Calculated properties

H interstitial near Si3N4 on both polar faces of Al0.25Ga0.75N (3.6 Å into the Al0.25Ga0.75N from interface 1, the metal face, (0001), of Al0.25Ga0.75N against Si3N4, bonded to 1 N at charge +1, bonded to 1 Al + 2 Ga at charge -1, Fermi level at the VBM of Al0.25Ga0.75N, against H2 molecules) was studied in HISS (remark: one site in one model; not checked against measurements), where its formation energy (charge +1) equals -1.41 eV.